Computed values

Crystal; System; Method; Remark; Relative energy (polar Pca2_1 film = 0) [meV per formula unit]
titanium-doped Hf0.5Zr0.5O2, orthorhombic, space group Pbcn (No. 60), 6.25% cation-site doping; clamped to the polar phase's (001) plane at -2% biaxial strain, in its own lowest orientation, one quasi-random Hf15Zr15Ti2O64 cell; r2SCAN meta-GGA; not checked against measurements; -10.0
polar orthorhombic (Pca21) ZrO2; clamped to the polar phase's (001) plane at -3% biaxial strain, in its own lowest orientation; RPA@r2SCAN on r2SCAN+rVV10 geometries; not checked against measurements; -54.9